low-density a-InGaZnO4 model with ρ = 4.75 g·cm⁻³, O atom (neighbours Zn at 1.92 Å (which has 4 O), In at 2.09 Å (4 O), In at 2.45 Å (6 O), In at 2.48 Å (5 O); 2.73 Å from the defect) at an O vacancy (charge +2; the missing O was bonded to 2 In and 1 Zn; nearest metals In at 2.2 Å, Zn at 2.3 Å, In at 2.4 Å, Ga at 3.2 Å and In at 3.5 Å) | r2SCAN (remark: not checked against measurements; a learned potential made the glass; includes a lasting rearrangement of the glass; without the cell's charged background, about 0.2 eV higher per unit of positive charge; with the core hole its sign may differ) | initial-state O 1s core-level binding energy shift relative to the O average in the defect-free film 0.36 eV | O 1s binding energy shift in the initial-state approximation, relative to the same atom without the defect 0.95 eV